DFT results

r2SCAN run on c-BN(001)/YPt2 interface finished: interface energy per unit area = 3.17 J/m²
r2SCAN+rVV10 run on Lu2O3(110) [Ia-3]/FeCo(110) [Pm-3m] (remark: this method missed its lab check) finished: out-of-plane optical permittivity ε_∞,⊥ of the film = 3.93
r2SCAN run on crystalline Al3Re on an a-HfO2 substrate (remark: a learned potential made the glass) finished: electrode work function (WF) after interface cleavage = 4.208 eV, work of separation W_sep without relaxation = 2.509 J/m²
r2SCAN with HSE06 band edges run on Si(001)/Zr2Si interface, with Ca segregated at the interface (remark: this method failed its lab check) finished: n-type barrier height = 0.35 eV, p-type barrier height = 0.77 eV
r2SCAN+rVV10 run on R-3m B13C2(01-12) on P63mc GaN(11-20) finished: d_min (film–substrate) = 1.52 Å, interface dipole potential = 0.39 eV
r2SCAN+rVV10 run on TiC(100) [Fm-3m]/In2Ge2O7(010) [C2/m] (remark: this method failed a lab check: work of separation) finished: W_sep = 1.24 J/m²
r2SCAN+rVV10 with HSE06 band edges run on monolayer PtTe2 stacked on monolayer HfSeS (remark: unreliable, as it has next to no gap; this method failed a lab check: barrier for holes) finished: valence-band edge of the bottom layer above that of the top layer = -1.408 eV
r2SCAN+rVV10 run on Pd(111)/Ta2C(01−11) stack (remark: this method failed its lab check) finished: W_sep = 4.31 J/m², effective work of adhesion min(W_sep, 2γ_metal) = 3.78 J/m², wetting angle = 0 deg
r2SCAN+rVV10 run on I4/mmm NbGa3(001) on Imma Zn2SnO4(001) [spinel (100)] (remark: this method failed a lab check: work of separation) finished: W_sep = 1.54 J/m²
r2SCAN run on a-Si0.7Ge0.3O2–Si interface (remark: a learned potential made the glass; this method failed its lab check) finished: ρ (insulator) = 2.598 g/cc, high-frequency dielectric constant of the insulator = 2.217
r2SCAN+rVV10 with HSE06 band edges run on AlNbO4(110) [C2/m] covered by Ag(111) [Fm-3m] (remark: this method failed a lab check: a barrier's change between two metals on one substrate) finished: n-type barrier height = 1.24 eV, p-type barrier height = 3.87 eV
HSE06 with r2SCAN's spin-orbit shift run on monolayer PtSeS stacked on monolayer PtSe2 finished: computed E_g(bottom layer) = 1.741 eV, computed E_g(top layer) = 2.111 eV
r2SCAN+rVV10 run on MnO2(101) [P42/mnm]/MnTiO3(0001) [R-3] finished: W_sep = 1.52 J/m², d_min (film–substrate) = 1.88 Å, interface dipole potential = 2.04 eV
r2SCAN run on GaN(0001)/NbPd3 interface finished: interface energy per unit area = 1.61 J/m²
HSE06 with spin–orbit coupling run on In0.4375Ga0.5625As/CdS on InP(110) finished: valence-band edge of the first layer above that of the second layer = 1.413 eV, computed E_g(first layer) = 0.601 eV, computed E_g(second layer) = 2.087 eV
r2SCAN+rVV10 with HSE06 band edges run on Ta(110)/Ta3N5(011) stack finished: n-type barrier height = 0.24 eV
r2SCAN+rVV10 run on Mo(110)/Hf-terminated SrHfO3(101) stack (remark: this method failed a lab check: a work of adhesion's change between two substrates) finished: W_sep = 1.80 J/m², effective work of adhesion min(W_sep, 2γ_metal) = 1.80 J/m², wetting angle = 118 deg
r2SCAN+rVV10 run on Pnma CoB(210) on Aem2 Bi2TeO5(100) finished: d_min (film–substrate) = 1.45 Å, interface dipole potential = 1.62 eV
r2SCAN+rVV10 run on Hf3Ge2(100) [P4/mbm]/NiSi3P4(100) [I-42m] finished: d_min (film–substrate) = 2.42 Å, interface dipole potential = -1.50 eV
r2SCAN+rVV10 run on NiAl(110)/VC(110) stack finished: interface distance d_int = 1.78 Å
r2SCAN+rVV10 run on Cr(110)/Sc2Si2O7(110) stack finished: interface distance d_int = 1.79 Å
HSE06 with spin–orbit coupling run on Si/Si0.25Ge0.75 on Si0.5Ge0.5(001) finished: conduction-band edge of the second layer above that of the first layer = 0.583 eV, valence-band edge of the first layer above that of the second layer = -0.527 eV, computed E_g(first layer) = 0.793 eV, computed E_g(second layer) = 0.848 eV
r2SCAN+rVV10 run on I4/mcm Ir3Si(001) on Pnma Sr3SiO(010) (remark: this method failed a lab check: work of separation) finished: W_sep = 1.75 J/m²
r2SCAN+rVV10 run on SrNb4O6(001) [P4/mmm]/InPS4(100) [I-4] (remark: this method failed a lab check: work of separation) finished: W_sep = 1.24 J/m²
dielectric-dependent PBE0 run on a-Hf0.7Ge0.3O1.45N0.36–4H-SiC interface (remark: a learned potential made the glass) finished: computed insulator bandgap E_g = 4.891 eV
r2SCAN+rVV10 run on NbAs(101) [I41md]/HgCdTe2(001) [P-4m2] [zincblende (100)] (remark: this method failed a lab check: work of separation) finished: W_sep = 1.33 J/m²
r2SCAN+rVV10 run on HoRh(110) [Pm-3m]/Co2Si(100) [Pnma] finished: W_sep = 3.69 J/m², d_min (film–substrate) = 2.39 Å, contact potential difference Φ(film) − Φ(substrate) = -0.26 eV
r2SCAN with hybrid band edges run on a-Al2Hf2O7–monolayer MoS2 interface (remark: a learned potential made the glass; this method failed its lab check) finished: conduction band discontinuity (barrier for electrons) = 2.344 eV, valence band discontinuity (barrier for holes) = 2.21 eV
r2SCAN+rVV10 with HSE06 band edges run on P21212 Pd7Se4(100) on P4/nmm SnO(001) (remark: this method failed a lab check: a barrier's change between two metals on one substrate) finished: n-type barrier height = -0.08 eV, p-type barrier height = 0.32 eV
r2SCAN+rVV10 with HSE06 band edges run on AlInN2(010) [Pmc21] [wurtzite (10-10)] covered by HfMo2(100) [Fd-3m] (remark: this method failed a lab check: a barrier's change between two metals on one substrate) finished: n-type barrier height = 0.55 eV, p-type barrier height = 1.96 eV
r2SCAN+rVV10 run on P-3m1 SnSe2(0001) on P213 OsSi(100) finished: W_sep = 1.41 J/m², d_min (film–substrate) = 2.41 Å, interface dipole potential = 0.54 eV
r2SCAN+rVV10 with HSE06 band edges run on Ga2O3(01-12) [R-3c]/MgTi2O5(110) [Cmcm] heterojunction finished: valence-band edge of the film above that of the substrate = 0.15 eV, conduction-band edge of the film above that of the substrate = 0.34 eV